Simulation summary

Task: estimate the r²SCAN+rVV10 result for monoclinic Ni2O9V4(1 0 1) (Cc).
Answer: surface energy 1.51 J/m2